Simulation summary

When Al2SnSe in I-42d (+2% biaxial strain in the (110) plane) is calculated with M08-SO, the theoretical direct gap Eg,dir is 3.226 eV.

We ran HSE06 on CsNaS in No. 131 and found that its theoretical direct gap Eg,dir is 2.345 eV.

We ran r2SCAN+D3(BJ) on CaZrSi2O7 in C2 and found that its theoretical direct gap Eg,dir is 5.432 eV.

We ran HSE06 on ScPdAs in No. 216 (lattice parameters set to ScPdSb values) and found that its theoretical direct gap Eg,dir is 0.249 eV.

We ran DSH+SOC on ZnCd4S2Se3 in R3m and found that its theoretical direct gap Eg,dir is 1.833 eV.

We ran HSE06 on Ag5BiF8 in No. 12 (lattice parameters set to Ag5InF8 values) and found that its theoretical direct gap Eg,dir is 3.203 eV.

When CaGeI4 in No. 12 is calculated with RS-DDH, the theoretical direct gap Eg,dir is 3.571 eV.

We ran PBEsol on Na3H2At in No. 139 ((001) biaxial strain, ε = -2%) and found that its theoretical direct gap Eg,dir is 3.589 eV.

We ran B1WC on Li2H6PtO6 in No. 147 and found that its theoretical direct gap Eg,dir is 4.403 eV.

When Mg3ZnGe2O8 in No. 166 is calculated with PBEsol+D3, the theoretical direct gap Eg,dir is 2.447 eV.

We ran HSE06 on BeCdPo2 in No. 31 and found that its theoretical direct gap Eg,dir is 0.852 eV.

We ran PBEsol+U on ScAuS2 in No. 160 and found that its theoretical direct gap Eg,dir is 1.217 eV.